Beryllium replacing zinc (BeZn) in indium gallium zinc oxide in #160 (1 in 7) was studied in SOGGA (remark: doubtful: it includes the strain energy of another functional's geometry), where its substitution energy equals -1.9 eV.
Iodine replacing bromine (IBr) in caesium silver bismuth bromide in #139 (1 in 18) was studied in LAK (remark: doubtful: it includes the strain energy of another functional's geometry), where its substitution energy equals 0.6 eV.